Formula, Symmetry, Method, Result
ordered HgI0.5Br0.5, I4mm, r2SCAN+rVV10, electron mass (in the ab plane) 0.82 m_e; electron mass (along c) 0.12 m_e
CaPuGe2O7, C2, r2SCAN shifted to the HSE06 gap, refractive index at long wavelengths 1.79; electronic permittivity 3.20; refractive index at 589 nm 1.82; birefringence at long wavelengths 0.046; birefringence at 589 nm 0.051; Abbe number 39
K2AgIrBr6, R-3, r2SCAN+rVV10, electron density of states mass 1.4 m_e; effective density of conduction states at 300 K 4.2e+19 per cm³; distance to the next conduction band 1.40 eV; hole mass 2.3 m_e; hole density of states mass 4.5 m_e; effective density of valence states at 300 K 2.4e+20 per cm³
ScNb5C6, C2/m, r2SCAN, absorption of a small sphere in water (400 to 700 nm) 14 μm²/μm³; absorption of a small sphere in water (700 to 1350 nm) 9.1 μm²/μm³
La2Pd3AlSn4, P-4m2, r2SCAN, field gradient Vzz (La) 6.89 ×10²¹ V/m²; field gradient's asymmetry (La) 0.22; quadrupole coupling size (La) 34.3 MHz; highest NQR line (La) 7.31 MHz; field gradient Vzz (Al) -1.40 ×10²¹ V/m²; field gradient's asymmetry (Al) 0.00
K2Rh2USe6, C2/m, r2SCAN+rVV10, energy above hull 42 meV/atom; cohesive energy 4.32 eV/atom; density 5.83 g/cm³; formation energy with spin-orbit coupling -1.071 eV/atom
Ba4SrInGa5, P-6m2, r2SCAN, reflectance (450 nm) 47 %; reflectance (550 nm) 48 %; reflectance (633 nm) 48 %; reflectance (650 nm) 48 %
SrCu4Sb2, R-3m, r2SCAN, interband ε2 (3 eV) 14; interband ε2 (5 eV) 7.8
Ag7Ga, Fm-3m, r2SCAN, formation energy 0.0 eV/atom
PtAgSn2, P-3m1, r2SCAN, states at Fermi level with spin-orbit coupling 0.36 per eV per atom
Ba2ZnAl2, Immm, r2SCAN, quadrupole coupling size (Zn) 23.1 MHz; highest NQR line (Zn) 6.34 MHz; field gradient Vzz (Al) 1.84 ×10²¹ V/m²; field gradient's asymmetry (Al) 0.43; quadrupole coupling size (Al) 6.52 MHz; highest NQR line (Al) 1.89 MHz
Sr2Ir4Sn3Sb, P-4m2, r2SCAN, width of hyperbolic range 0.00 eV; mean interband ε2 from 800 to 2500 nm 37
SrPdGaGe2, I-4m2, r2SCAN, formation energy -0.6 eV/atom
α-Hg2Te2O7, -, r2SCAN, mean Bader basin volume (Hg) 18.5 Å³; mean Bader basin volume (Te) 12.4 Å³; mean Bader basin volume (O) 12.7 Å³
Y8ZnTe4S3, R-3m, r2SCAN+rVV10, colour CIELAB (L*) 64; colour CIELAB (a*) 2; colour CIELAB (b*) 10; colour CIELAB (C*) 10
Pd8Ga2Sn, Immm, r2SCAN, reflectance (450 nm) 60 %; reflectance (550 nm) 64 %; reflectance (633 nm) 63 %; reflectance (650 nm) 63 %